rock-salt TiC by r2SCAN → Ti 3d electron count per atom (filled states) 2.7, C 2p electron count per atom (filled states) 3.3, DOS-weighted average of E − EF over occupied C 2p states -3.04 eV
Y8IrAu2 in C2/m, monoclinic by r2SCAN → electronic density of states N(EF) with SO coupling 0.56 per eV per atom
Rb2Y4Cu4S9 in C2/m, monoclinic by r2SCAN → electron effective mass along the b axis 0.32 m_0, electron mass parallel to the a-axis 1.1 m_0
Ca3Ge2N2 in P2_1/m, monoclinic by r2SCAN → Ge 4s electron count per atom (filled states) 1.5, DOS-weighted average of E − EF over occupied Ge 4s states -8.14 eV, Ge 4p electron count per atom (filled states) 2.8, DOS-weighted average of E − EF over occupied Ge 4p states -2.70 eV, N 2p electron count per atom (filled states) 4.6, DOS-weighted average of E − EF over occupied N 2p states -2.78 eV
Na3Fe2(PO4)3 in C2/c, monoclinic by HSE06 → calculated minimum direct energy gap 3.96 eV
Sr2PtAuAl4 in Amm2, orthorhombic by r2SCAN → 450 nm reflectance 43 %, 550 nm reflectance 45 %, 633 nm reflectance 53 %, 650 nm reflectance 55 %
Rb2KAsF6 in Fm-3m by r2SCAN → ΔHf -2.66 eV per atom
SrCu2GeSi in I4mm, tetragonal by r2SCAN (remark: metallic, and in good metals electrons carry most of the heat) → carrier thermal conductivity at room temperature according to the Wiedemann–Franz law 70 W/(m·K), Pugh's ductility index (B/G) 1.55, longitudinal sound velocity 5.22 km s⁻¹, shear wave velocity 3.08 km s⁻¹, mean sound velocity vm 3.41 km s⁻¹, Debye temperature θD 389 K, theoretical minimum κL 0.93 W/(m·K)
Sr8CuGa2 in C2/m, monoclinic by r2SCAN → mean atomic volume 38.2 Å³ per atom
C8H7O2RbTe in P2_1/c, monoclinic by r2SCAN+rVV10 → hole DOS mass mdh 4.0 m_0, effective valence band density of states (300 K) 2e+20 cm^-3, splitting of the top two valence bands 0.00 eV
Al5Sb3Se3 in Pmm2, orthorhombic by r2SCAN+rVV10 → first-neighbor distance r(Al–Se) 2.32 angstrom, first-neighbor distance r(Al–Sb) 2.62 angstrom
Ca3NpO6 in R-3 by r2SCAN → calculated minimum direct energy gap 2.27 eV, calculated band gap with SOC 1.91 eV